rocksalt titanium mononitride in Fm$\bar{3}$m, #225 (ε = +1% along [001], all other strain components zero) was studied in DFT-r2SCAN, where its electronic DOS in a window of about ±0.2 eV centered on the Fermi energy equals 0.417 states/eV per atom, its avg. Fermi velocity v$_F$ equals 7.162 10⁵ m/s, its strain energy equals 1.456 meV atom⁻¹ and its stress along the uniaxial loading direction (positive for tension) equals 5.506 GPa.

Within DFT-r2SCAN, Al$_2$PN in P$\bar{4}$m2, #115 (remark: doubtful) is found to have an electronic DOS in a window of about ±0.2 eV centered on the Fermi energy of 0.044 states/eV per atom.

Within DFT-PBE, Mo$_2$Ir in Fm$\bar{3}$m, #225 (at the lattice parameters of Mo$_2$Co) is found to have an electronic DOS in a window of about ±0.2 eV centered on the Fermi energy of 0.817 states/eV per atom and an avg. Fermi velocity v$_F$ of 4.470 10⁵ m/s.

Within DFT-r2SCAN, TaNbCN in P4/mmm, #123 (uniaxial strain ∥ [001]: +4.5%) is found to have an electronic DOS in a window of about ±0.2 eV centered on the Fermi energy of 0.382 states/eV per atom, an avg. Fermi velocity v$_F$ of 8.430 10⁵ m/s, a strain energy of 36.62 meV atom⁻¹ and a stress along the uniaxial loading direction (positive for tension) of 22.47 GPa.

copper iron selenide in P3m1, #156 was studied in DFT (LDA), where its electronic DOS in a window of about ±0.2 eV centered on the Fermi energy equals 1.098 states/eV per atom, its avg. Fermi velocity v$_F$ equals 2.016 10⁵ m/s, its spin polarization ratio near the Fermi energy equals -33.54 % and its largest atomic spin magnetic moment equals 2.900 μ_B.

Within WC, TiIn in P4/mmm is found to have an electronic DOS in a window of about ±0.2 eV centered on the Fermi energy of 0.787 states/eV per atom and an avg. Fermi velocity v$_F$ of 3.718 10⁵ m/s.

Within DFT-r2SCAN, NbZrTiO6 in P3m1 is found to have an electronic DOS in a window of about ±0.2 eV centered on the Fermi energy of 0.487 states/eV per atom, a spin polarization ratio near the Fermi energy of 100 % and a largest atomic spin magnetic moment of 0.514 μ_B.

TiNi2Al in Fm-3m was studied in DFT-PBE, where its electronic DOS in a window of about ±0.2 eV centered on the Fermi energy equals 0.875 states/eV per atom and its avg. Fermi velocity v$_F$ equals 3.025 10⁵ m/s.

HfVO$_4$ in Cmmm, #65 (at 2 GPa) was studied in DFT-PBEsol, where its electronic DOS in a window of about ±0.2 eV centered on the Fermi energy equals 0.576 states/eV per atom, its spin polarization ratio near the Fermi energy equals 99.99 % and its largest atomic spin magnetic moment equals 1.013 μ_B.

Within r2SCAN+rVV10, corundum-type titanium sesquioxide in R$\bar{3}$c, #167 is found to have an electronic DOS in a window of about ±0.2 eV centered on the Fermi energy of 0.516 states/eV per atom.

Within DFT-PBE, HfVSi4 in Amm2 is found to have an electronic DOS in a window of about ±0.2 eV centered on the Fermi energy of 0.608 states/eV per atom.

ZrTaC$_2$ in R$\bar{3}$m, #166 was studied in PW91, where its electronic DOS in a window of about ±0.2 eV centered on the Fermi energy equals 0.282 states/eV per atom and its avg. Fermi velocity v$_F$ equals 7.254 10⁵ m/s.